compound; space group; system; theory; result
Ba₃Ta₂O₈; R3̄m; -; r²SCAN; "unit cell dimension a 6.074 angstrom; lattice parameter c 21.34 angstrom"
Gd₂Ti₂O₇; Fd3̄m; lutetium replacing gadolinium (Lu(Gd)), 1 in 8; GGA-PBEsol; "unit cell dimension a 10.11 angstrom; mean dopant-site bond length (CN = 2) 2.125 angstrom; volume change per atom -0.583 %"
PtNiS₄; P2/m; sheet, 1 layer; HSE06+D3(BJ); E_vac − E_CBM 5.29 eV
TiAlMo₁₂; P2/m; -; r²SCAN; E_form -0.09 eV/atom